Calculated properties

* Ge(001)-2×1 with adsorbed H on all spectator sites, band of the antisymmetric deformation of GeH3 bonded to Ge (4 modes per cell) at the reacting site after the step Ge2H6(g) → GeH3* + GeH3* (at the two atoms of one dimer (bare Ge and bare Ge)), cell covering 2.6 square nanometres: r2SCAN+rVV10 (remark: the product may have lower forms) ν̃_harm of the band's lowest-wavenumber component 875 1/cm, harmonic wave number of the uppermost mode in the band 880 1/cm
* (2×2)-O/Ru(0001), 0.25 ML in hcp hollow sites, band of the C-H stretch of CH bonded to two C and Pt (the higher in wavenumber of 2 such; 3 modes per cell) at the reacting site after the step Pt(MeCp)Me3 → Pt(MeCp)Me2* + Me*, cell covering 1.0 square nanometres: r2SCAN+rVV10 (remark: such values missed their lab check in r2SCAN+rVV10; the product may have lower forms) ν̃_harm of the band's lowest-wavenumber component 3207 1/cm, harmonic wave number of the uppermost mode in the band 3235 1/cm
* OH-terminated α-cristobalite SiO$_2$(101) with 4.9 single Si-OH groups per nm², band of the O-H stretch of OH bonded to Hf (2 modes per cell) at the reacting site before the step O-Hf(NEtMe)(OH)2* + H2O → O-Hf(OH)3* + HNEtMe (earlier: Hf(NEtMe)4 binds at O-H and loses NEtMe as HNEtMe, then H2O replaces the grafted group's NEtMe with OH, releasing HNEtMe (twice)), cell covering 1.6 square nanometres: r2SCAN+rVV10 (remark: such values missed their lab check in r2SCAN+rVV10) ν̃_harm of the band's lowest-wavenumber component 3818 1/cm, harmonic wave number of the uppermost mode in the band 3852 1/cm, harmonic vibrational frequency for an electric field normal to the surface 3819 1/cm, ω$_{harm}$ (E ∥ surface) 3845 1/cm
* amorphous Si3N4 with 4.3 NH2 and 4.3 NH per nm², band of the scissor of NH2 bonded to Si (mixed with the scissor of NH2 bonded to Hf and Si; 3 modes per cell) at the reacting site after the step N-H* + HfCl4 → N-HfCl3* + HCl, 1.2 nm² cell: r2SCAN+rVV10 (remark: such values missed their lab check in r2SCAN+rVV10; one small patch, and a learned potential made the glass; the product may have lower forms) ν̃_harm of the band's lowest-wavenumber component 1528 1/cm, harmonic wave number of the uppermost mode in the band 1555 1/cm, harmonic vibrational frequency for an electric field normal to the surface 1538 1/cm, ω$_{harm}$ (E ∥ surface) 1533 1/cm
* otherwise H-saturated Si(110) surface, band of the bend of SiH bonded to three Si (4 modes per cell) beside the reacting site before the step AsH3(g) → AsH2* + H* (at two bonded surface atoms (bare Ge and bare Ge)), cell covering 1.3 square nanometres: r2SCAN+rVV10 ν̃_harm of the band's lowest-wavenumber component 618 1/cm, harmonic wave number of the uppermost mode in the band 635 1/cm
* OH-terminated monoclinic HfO$_2$(001) (7.6 bridging OH nm⁻²), band of the bend of OH bonded to two Hf (the 2nd highest in wavenumber of 4 such; 2 modes per cell) at the reacting site before the step O-H* + (O)2HfCl2* → (O)3HfCl* + HCl (earlier: HfCl4 binds at O-H and loses Cl as HCl, then the grafted group loses Cl as HCl to another O-H; one surface proton had also moved), cell covering 1.1 square nanometres: r2SCAN+rVV10 (remark: such values missed their lab check in r2SCAN+rVV10) ν̃_harm of the band's lowest-wavenumber component 773 1/cm, harmonic wave number of the uppermost mode in the band 789 1/cm
* hydroxyl-terminated α-Al$_2$O$_3$(0001) (15.3 μ-OH/nm²), band of the Al-O stretch of OH bonded to two Al and Ru (2 modes per cell) at the reacting site after the step O-H* + Ru(EtCp)2 → O-Ru(EtCp)* + EtCpH, cell covering 1.4 square nanometres: r2SCAN+rVV10 (remark: such values missed their lab check in r2SCAN+rVV10; the product may have lower forms; less sure, as it couples to atoms that were held) ν̃_harm of the band's lowest-wavenumber component 634 1/cm, harmonic wave number of the uppermost mode in the band 663 1/cm, harmonic vibrational frequency for an electric field normal to the surface 663 1/cm, ω$_{harm}$ (E ∥ surface) 647 1/cm
* clean Rh(111), band of the bend of CH bonded to two C and Co (mixed with the skeletal bend at CH bonded to two C and Co; the 6th highest in wavenumber of 6 such; 5 modes per cell) at the reacting site after the step CoCp(CO)2 → Co(C5H5)(CO)* + CO*, cell covering 1.0 square nanometres: r2SCAN+rVV10 (remark: such values missed their lab check in r2SCAN+rVV10; the product may have lower forms) ν̃_harm of the band's lowest-wavenumber component 833 1/cm, harmonic wave number of the uppermost mode in the band 864 1/cm